amorphous InGaZnO4 of low density (5.24 g/cm³), O atom (bonded to 3 In; 3.31 Å from the defect) at interstitial H (charge -1; as a hydroxyl; nearest metals Ga at 2.5 Å, In at 2.6 Å, In at 2.9 Å, Ga at 2.9 Å and In at 3.0 Å) | r2SCAN (remark: not checked against measurements; a learned potential made the glass; metals trap two of the electrons, and in HSE06 such forms are almost never as stable as charge +1; includes a lasting rearrangement of the glass; without the cell's charged background, about 0.2 eV higher per unit of positive charge; with the core hole its sign may differ) | initial-state ΔBE(O 1s) vs. the O mean in the defect-free film -0.22 eV | initial-state chemical shift of the O 1s XPS binding energy from the same atom's defect-free value -0.35 eV